Simulation summary

Compound & Space group & Theory & Extinction coefficient κ of the film at a wavelength of 193 nm & n (film, λ = 193 nm) \\
\hline
GdMgIn & P$\bar{6}$2m & r2SCAN, with independent particles & 1.99 & 0.89 \\